Calculated properties

Formula, Method, Remark, Bond dissociation energy at 0 K [eV]
gas-phase dissociation PdCp(allyl) → Pd(allyl) + Cp, CCSD(T)//ωB97X-D3(BJ), not checked against measurements, 3.53